First-principles data

Compound & Symmetry & Theory & Remark & Result \\
\hline
Cu$_4$La$_3$Si$_4$ & No. 71 & r2SCAN & - & magnetic moment 0.00 μB per atom \\
Al$_2$TiO$_5$(010) with a Pd(111) overlayer & - & r2SCAN+rVV10 & - & shortest distance across 2.05 Å; interface dipole -0.0561 eV \\
Cs$_2$PtC$_2$(10-10) with a NdGa$_2$(10-11) overlayer & - & r2SCAN+rVV10 & this method failed a lab check: work of separation & work of separation 0.366 J/m² \\
Zn(0001) on ZrO2(001) (baddeleyite structure) & - & r2SCAN+rVV10 & this method failed a lab check: a work of adhesion's change between two substrates & work of separation 0.640 J/m²; work of adhesion (at most twice the metal's surface energy) 0.640 J/m²; contact angle 83.8 degrees \\